IrNb2Si2 in P4/mbm, (1 0 0) slab, 9.2 Å thick; r²SCAN+SOC; DOS within ~0.2 eV of EF 0.574 states/eV per atom
Mg3Pd2Ag3 in P-62m, (10-10) surface, 6.3 Å film; mBEEF (remark: doubtful); DOS within ~0.2 eV of EF 0.329 states/eV per atom
Ni2PtCo in I-4m2, (1 0 0) slab, 9.0 Å thick; DFT-PBEsol; DOS within ~0.2 eV of EF 1.396 states/eV per atom; DOS spin polarization near EF -67.38 %; maximum spin magnetic moment on a single atom 2.008 μB
Ir2TiScLa in I-4m2, (1 0 0) slab, 8.5 Å thick; DFT-PBEsol; DOS within ~0.2 eV of EF 0.972 states/eV per atom
PdMnYSi2, (100) slab, roughly 8 Å in thickness, outermost Mn sites occupied by Re; hybrid DFT (HSE06); DOS within ~0.2 eV of EF 0.335 states/eV per atom; DOS spin polarization near EF 16.49 %; maximum spin magnetic moment on a single atom 3.583 μB
Rh in R-3m, (0001) surface, 19.6 Å film; DFT (r2SCAN); DOS within ~0.2 eV of EF 1.583 states/eV per atom
La4CaN4 in I4/m, (0 0 1) slab, 10.5 Å thick; DFT (r2SCAN); DOS within ~0.2 eV of EF 0.381 states/eV per atom
SrIn2Bi, (100) film, about 10 Å thick (on the ordered crystal's own axes), with Tl for the outermost In; DFT (r2SCAN) (remark: doubtful); DOS within ~0.2 eV of EF 0.346 states/eV per atom
Co6Nb6Ta in R-3m, (10-11) slab, 8.4 Å thick; hybrid DFT (HSE06); DOS within ~0.2 eV of EF 0.825 states/eV per atom
InIrNb in P-62m, (10-10) slab, 20.0 Å thick; DFT (LDA); DOS within ~0.2 eV of EF 0.555 states/eV per atom
La5As4S in I4/mmm; TM; DOS within ~0.2 eV of EF 0.240 states/eV per atom
B2 RuTi in Pm-3m, (1 1 0) slab, 12.9 Å thick; DFT (LDA); DOS within ~0.2 eV of EF 0.633 states/eV per atom
GaInPt4Y2 in P-3m1, (10-10) slab, 7.7 Å thick; r²SCAN+D3(BJ) (remark: doubtful); DOS within ~0.2 eV of EF 0.430 states/eV per atom
AuScBa in P4/nmm, (1 0 0) slab, 7.2 Å thick; rev-vdW-DF2; DOS within ~0.2 eV of EF 1.694 states/eV per atom
SnInCu, (101) slab, ≈11-Å-thick layer, film plane {111} in the underlying cubic frame; hybrid DFT (HSE06) (remark: doubtful); DOS within ~0.2 eV of EF 0.319 states/eV per atom
In2AgAuNi in P3m1; HISS; DOS within ~0.2 eV of EF 0.346 states/eV per atom